Crystal  Space group  Functional  Calculated band gap [eV]
C$_{6}$H$_{6}$Cl$_{5}$NZr  P2$_{1}$/c  r2SCAN+rVV10  2.66